Computed values

r2SCAN-D4/SMD//B3LYP-D4 with no outer waters gives the aqueous conversion of [In(C2H4NO2)(H2O)4]²⁺ (octahedral, singlet, ligand bound by 1 O on N and 1 carbonyl O, protonated at amide N) to [In(C2H4NO2)(H2O)6]²⁺ (dodecahedral, singlet, ligand bound by 1 O on N and 1 carbonyl O, protonated at amide N) (balanced by liquid water; ligand, in any protonation state: acetohydroxamate) (remark: not checked against measurements) a standard Gibbs energy change (ΔG°, 25 °C) of 18.0 kJ/mol.
ωB97M-V without VV10//ωB97X-D3(BJ) predicts that gaseous RuCpEt(CO) (name: carbonyl(cyclopentadienyl)(ethyl)ruthenium) has a molecular dipole moment of 2.46 D.
r2SCAN+rVV10 on r2SCAN geometries gives a single interstitial K atom in a-TiSi2O6 (+1 charge state, average over supercells) (remark: not checked against measurements; a learned potential made the glass) an E_m for migration 10 Å away from the lowest-energy site of 1.33 eV.
ωB97X-D3(BJ) gives gaseous Si(CH3)3(NHSi(OH)3) a molecular dipole moment of 1.17 D.